Computed values

| Formula | Space group | Case | Method | Remark | Result |
|---|---|---|---|---|---|
| α-aluminum oxide | - | Zr_{Al}–N_{O} pair, charge +1, spin 1/2, about C1 symmetry, nucleus: O with 3 Al at 1.85 to 2.01 Å and 1 Zr at 1.97 Å, 4.07 Å from the atom with the most spin | DFT-HSE06 | - | ¹⁷O Fermi contact term -4.81 MHz; anisotropic part b of the ¹⁷O hyperfine interaction (A∥ = a_iso + 2b) -3.00 MHz; nuclear quadrupole coupling constant of ¹⁷O 2.37 MHz; EFG asymmetry parameter η 0.81; local spin population from Voronoi analysis 0.015 electrons; Ns↑ − Ns↓ in the atom's PAW sphere 0.001 electrons |
| monoclinic zirconium dioxide | P2₁/c, #14 | Fᵢ–Ge_{Zr} pair, charge 0, spin 1/2, about C1 symmetry, nucleus: O with 1 O at 2.07 Å and 3 Zr at 2.10 to 2.16 Å, 2.07 Å from the atom with the most spin | PBEsol on HSE06 geometries | a lower, rearranged state exists | ¹⁷O Fermi contact term -34.2 MHz; anisotropic part b of the ¹⁷O hyperfine interaction (A∥ = a_iso + 2b) -58.0 MHz; nuclear quadrupole coupling constant of ¹⁷O -4.01 MHz; local spin population from Voronoi analysis 0.362 electrons |
| baddeleyite-type hafnia | - | Fᵢ–Nb_{Hf} pair, charge -1, spin 1/2, about C1 symmetry, nucleus: O with 1 Nb at 2.04 Å, 2 Hf at 2.09 to 2.15 Å and 1 F at 2.26 Å, 2.04 Å from the atom with the most spin | r²SCAN on HSE06 geometries | in a test radical the isotropic part was over 25% off the all-electron value | ¹⁷O Fermi contact term -0.84 MHz; anisotropic part b of the ¹⁷O hyperfine interaction (A∥ = a_iso + 2b) -4.46 MHz |
| HZO | Pc, #7 | Ta_{Hf}–Si_{Hf} pair, polar orthorhombic phase, Hf and Zr in alternate (001) planes, charge 0, spin 1/2, about C1 symmetry, nucleus: O with 1 Ta at 2.10 Å, 2 Zr at 2.15 to 2.20 Å and 1 Hf at 2.26 Å, 2.1 Å from the atom with the most spin | DD-PBE0 on HSE06 geometries | this charge is never the stable one | ¹⁷O Fermi contact term 1.13 MHz; anisotropic part b of the ¹⁷O hyperfine interaction (A∥ = a_iso + 2b) -3.79 MHz; local spin population from Voronoi analysis 0.043 electrons |
| beta-gallium(III) oxide | - | As_{Ga}, charge +1, spin 1/2, on the Ga site with 4 O at a mean 1.84 Å, about Cs symmetry, nucleus: O with 1 As at 1.77 Å and 2 Ga at 1.90 to 2.11 Å, 1.77 Å from the atom with the most spin, mean of 2 alike | DD-PBE0 on HSE06 geometries | this charge is never the stable one | ¹⁷O Fermi contact term -51.6 MHz; anisotropic part b of the ¹⁷O hyperfine interaction (A∥ = a_iso + 2b) -9.97 MHz; nuclear quadrupole coupling constant of ¹⁷O 7.89 MHz; local spin population from Voronoi analysis 0.055 electrons |
| α-quartz SiO2 | P3221 | S on O's site next to interstitial O, charge -1, spin 1/2, about C1 symmetry, nucleus: O with 2 Si at 1.61 to 1.62 Å, 2.8 Å from the atom with the most spin | DFT-HSE06 | this charge is never the stable one | ¹⁷O Fermi contact term -5.87 MHz; anisotropic part b of the ¹⁷O hyperfine interaction (A∥ = a_iso + 2b) -2.53 MHz; nuclear quadrupole coupling constant of ¹⁷O -6.04 MHz; EFG asymmetry parameter η 0.16; local spin population from Voronoi analysis 0.018 electrons; Ns↑ − Ns↓ in the atom's PAW sphere 0.001 electrons |
| wurtzite ZnO | P63mc | Cu on Zn's site next to In on Zn's site, charge +1, spin 1/2, about C1 symmetry, nucleus: O with 4 Zn at 1.96 to 1.97 Å, 5.03 Å from the atom with the most spin | DFT-HSE06 | - | ¹⁷O Fermi contact term -1.19 MHz; anisotropic part b of the ¹⁷O hyperfine interaction (A∥ = a_iso + 2b) -0.52 MHz; nuclear quadrupole coupling constant of ¹⁷O -0.41 MHz; EFG asymmetry parameter η 0.15; local spin population from Voronoi analysis 0.003 electrons; site-projected net spin of p character (PAW sphere) 0.002 electrons |